CaAg<sub>6</sub>Sn<sub>2</sub> (P4/mmm) by SCAN+rVV10 -> formation energy -0.2 eV atom⁻¹
Mg2C (Fm-3m), -2.25% biaxial strain in the (001) plane, other dimensions held by DFT-PBEsol -> calculated VBM–CBM gap 0.6 eV
Sr<sub>4</sub>SeTe<sub>3</sub> (Cmmm), -1.2% axial strain in the [100] direction by DFT-PBEsol -> V/N 34 Å³/atom
BaPd<sub>2</sub>Cd (Pmmn) by DFT-r2SCAN -> formation energy -0.6 eV atom⁻¹
M-type LuTaO4 (C2/c), -0.5% biaxial strain in the (001) plane by SOGGA11 -> reciprocal of the direction-averaged inverse hole effective mass 2.023 m0
Ag<sub>2</sub>Cu<sub>3</sub> (I4/mmm) by PET-MAD-S 1.6 (machine-learned potential) -> lowest zone-centre optic mode frequency (negative when imaginary) 79.43 cm-1
tetragonal calcium titanate (I4/mcm), -3% biaxial strain parallel to (001) by DFT-PBEsol -> energy difference ΔE with respect to the unstrained lattice 21.89 meV atom⁻¹, ⟨σ<sub>∥</sub>⟩ (tension positive) -10.97 GPa
CsAgBr<sub>2</sub> (P4/nmm) by DFT-PBEsol -> C13 8.82 GPa, C33 33.45 GPa, C44 3.56 GPa, Poisson's ratio (Voigt–Reuss–Hill average) 0.397